Simulation summary

Crystal & Symmetry & System & Functional & Remark & Result \\
\hline
monoclinic ZrO2 & P2_1/c, No. 14 & interstitial fluorine atom paired with an aluminum dopant on a zirconium site, charge -1, spin 1/2, about C1 symmetry, nucleus: Al with 5 O at 1.83 to 2.14 Å, part of the defect, 3.62 Å from the atom with the most spin & r²SCAN on HSE06 geometries & this charge is never the stable one & aluminum-27 nuclear quadrupole coupling eQV_zz/h 6.55 MHz; spin-up minus spin-down electron count in the atom's Voronoi cell 0.000 electrons \\
amorphous 3:1:1 indium-gallium-zinc oxide & - & O atom (bonded to 1 In, 1 Ga and 1 Zn; 3.39 Å from the defect) at an O vacancy holding one H (charge +1; as H on metal; the missing O was bonded to 4 In; nearest metals In at 2.1 Å, In at 2.3 Å, In at 2.3 Å, In at 2.5 Å and In at 3.1 Å) & HSE06 on r²SCAN geometries & such values missed their lab check; a learned potential made the glass & C_Q(¹⁷O) 4.46 MHz \\
bare Si(100), with buckled dimers (p(2×2)) & - & etch step COF2(g) → COF (on 2 Si) + F (on 1 Si) (COF2 breaking its C-F bond), 1.18 nm² cell & rev-vdW-DF2//r²SCAN+rVV10 & not checked against measurements; the path starts from an adduct; the saddle covers only a later part of the step & activation energy from the adsorbed state 0.36 eV; E_TS − E_separated reactants -1.09 eV \\
m-phase HfO2 (P21/c) containing scandium at 9.38% and vanadium at 9.38% of all cations & - & unstressed, disorder represented by a single Hf26Sc3V3O64 quasirandom cell & r²SCAN+rVV10 & - & effective coordination number of Sc 6.1; d_mean(Sc), bond length 2.124 Å; effective coordination number of Hf 6.5; d_mean(Hf), bond length 2.115 Å; effective coordination number of V 4.5; d_mean(V), bond length 1.828 Å \\
InP & F-43m, No. 216 & cleavage on the (111) plane, separated into stepped faces in a 8.35 Å by 8.35 Å, 60° simulation cell & HSE06 on r²SCAN geometries & not checked against measurements; may depend on the slab's thickness & relaxed W_sep (two-surface total, lowest-energy r2SCAN geometry found) 1.751 J m-2 \\
amorphous 3:2:1 indium-gallium-zinc oxide & - & In atom (bonded to 6 O; 3.11 Å from the defect) at an O vacancy holding one H (charge -1; as H on metal; the missing O was bonded to 1 In, 1 Ga and 1 Zn; nearest metals In at 1.7 Å, Ga at 1.8 Å, Ga at 2.7 Å, Ga at 3.1 Å and In at 3.7 Å) & DFT (r2SCAN) & not checked against measurements; a learned potential made the glass; metals trap two of the electrons, and in HSE06 such forms are almost never as stable as charge +1; includes a lasting rearrangement of the glass; without the cell's charged background, about 0.2 eV higher per unit of positive charge; with the core hole its sign may differ & initial-state In 1s binding energy relative to the average for indium in the defect-free film -0.06 eV; In 1s BE shift (initial state only, same atom, defective minus pristine) 0.12 eV \\
amorphous HfO2 between TiN(111) electrodes with 5.2 more O per nm² & - & model's 12 O atoms bonded to three Ti and two Hf in the amorphous HfO2 in a stack & PBEsol on r²SCAN geometries & atoms' shifts narrowly missed their lab check; one small model of the interface; the stack has a lower, rebuilt form; the shift's zero is unsure by a few tenths of an eV & average initial-state O 1s core-level shift relative to the mean line in amorphous HfO2 3 to 5.5 Å from the metal 0.43 eV; minimum initial-state ΔE_B(O 1s) relative to the mean E_B at 3–5.5 Å from the metal in amorphous HfO2 0.01 eV; maximum initial-state ΔE_B(O 1s) relative to the mean E_B at 3–5.5 Å from the metal in amorphous HfO2 0.73 eV \\
decomposition of SiCl2* to SiCl* + Cl* over Co/Si-terminated CoSi(100) in the presence of preadsorbed atomic oxygen (10.2 atoms/nm²) & - & surface cell area 1.17 nm² & r²SCAN+rVV10//rev-vdW-DF2 & the same calculation in rev-vdW-DF2 missed its lab check on clean surfaces' barriers; the surface itself rearranges; the energy of spin polarization is rev-vdW-DF2's; the layer rearranges into a lower form than its reference; the saddle has no imaginary mode on a rigid slab; counts from the reactant's rearranged layer; may include a further rebuilding of the surface; the slab's lower magnetic state isn't used & activation energy (E_a) relative to the adsorbed reactant state 0.01 eV \\
SiHC(CH3)(NCH3)2* on Ni(111) & - & - & rev-vdW-DF2 & some starts fell apart, so it may be short-lived & nearest-neighbour N_ads–Ni_surf distance 1.94 Å; nearest-neighbour Si_ads–Ni_surf distance 2.15 Å; max. C-N bond length (adsorbate) 1.49 Å; carbon–carbon bond length in the adsorbate 1.52 Å; intra-adsorbate C–Si bond length 2.04 Å; intra-adsorbate Si–H bond length 1.51 Å \\
gas-phase ligand-exchange reaction ZrH3F + SiH4 → ZrH4 + SiH3F & - & - & ωB97X-D3(BJ) & - & first reactant's reacting Zr–F bond length 1.88 Å; Mayer bond order (MBO) of the reactive Zr–F bond in the first reactant 0.99; Hirshfeld atomic charge on zirconium in reactant 1 0.79 e; R_Si–H (reacting bond in reactant 2) 1.48 Å; Mayer bond index for the Si-H bond that reacts in the second reactant 0.96; Hirshfeld charge at the Si center of the second reactant 0.29 e \\
SiO2 on relaxed Si0.75Ge0.25(001) & - & O atom (bonded to 2 Si at 1.62 to 1.68 Å with an angle of 116°; 3.0 Å from the defect's centre; 0.4 Å into the amorphous SiO2 from the interface) at a Ge dangling bond (backed by two Si and one Ge) (charge 0; spin moment 1 μB; 1.4 Å into the Si0.75Ge0.25 from the interface) in a stack & PBEsol ΔSCF on HSE06 geometries & atoms' shifts narrowly missed their lab check; one small model of the interface; the alloy is an ordered stand-in; the mean of any spin-split line & O 1s binding energy shift relative to the average inside the defect-free amorphous SiO2 -1.39 eV \\
a-InGaO (In:Ga = 3:1) & - & In atom (neighbours O at 2.06, 2.08, 2.09, 2.16 and 2.19 Å; nearest metal In at 3.13 Å; 2.45 Å from the defect) at an O vacancy (charge +2; the missing O was bonded to 3 In; nearest metals In at 2.4 Å, In at 2.6 Å, In at 2.8 Å, In at 2.8 Å and Ga at 2.9 Å) & LAK ΔSCF on r²SCAN geometries & not checked against measurements; a learned potential made the glass; without the cell's charged background, about 0.2 eV higher per unit of positive charge & In 3d core-level binding energy shift relative to the In average in the defect-free film 0.19 eV \\